First-principles data

Formula, Space group, Case, Theory, Remark, Result
In3GaN4, "Pm-3m, cubic", -, DFT (LDA), doubtful, average DOS within approximately ±0.4 eV of the Fermi level 0.088 states/eV per atom
HfZr4, "P-6m2, hexagonal", "hafnium-site yttrium (Y_Hf), doped with 25% yttrium", DFT-PBEsol, -, average DOS within approximately ±0.4 eV of the Fermi level 1.113 states/eV per atom
Ga2AlPSb2, "P3m1, trigonal", "neutral antimony vacancy (V_Sb) (next to 3 Al and 1 Ga), 24-atom supercell", DFT-r2SCAN, -, average DOS within approximately ±0.4 eV of the Fermi level 0.116 states/eV per atom
L12 Ni3Pt, -, -, LAK, -, average DOS within approximately ±0.4 eV of the Fermi level 1.033 states/eV per atom; spin polarization P close to the Fermi level -75.18 %; maximum site-projected spin moment 0.974 μB
Pt4GeSi, Cmmm, "Sb substituting for Ge, 1 in 4", DFT-r2SCAN, -, average DOS within approximately ±0.4 eV of the Fermi level 0.247 states/eV per atom
Si2CGe, "P3m1, trigonal", "neutral germanium vacancy (V_Ge) (site 1 of 3), 36-atom supercell", DFT-PBEsol, -, average DOS within approximately ±0.4 eV of the Fermi level 0.186 states/eV per atom
Ti4SSe7, Pm, -, PBE+D3(BJ), -, average DOS within approximately ±0.4 eV of the Fermi level 0.402 states/eV per atom
RbAg4In6, "P-6m2, hexagonal", -, DFT (LDA), -, average DOS within approximately ±0.4 eV of the Fermi level 0.334 states/eV per atom
Ag3In2Sn, P4/mmm, -, AM05, -, average DOS within approximately ±0.4 eV of the Fermi level 0.366 states/eV per atom
ReMoW2S8, -, two-dimensional structure, GFN1-xTB (tight binding), -, average DOS within approximately ±0.4 eV of the Fermi level 0.253 states/eV per atom; highest zone-center phonon frequency of the computed cell 416.4 cm-1
LiCoAs, "P4/nmm, tetragonal", "neutral arsenic on the lithium site (As_Li), 24-atom supercell", PW91, -, average DOS within approximately ±0.4 eV of the Fermi level 0.628 states/eV per atom; spin polarization P close to the Fermi level 8.56 %; net magnetic moment of the simulation cell (spin only) 1.309 μB; maximum site-projected spin moment 0.163 μB
ZrMoS4, "P-6m2, hexagonal", "sulfur-site selenium (Se_S) (next to 3 Mo), on 1 of 16 sublattice sites", DFT (LDA), doubtful, average DOS within approximately ±0.4 eV of the Fermi level 0.199 states/eV per atom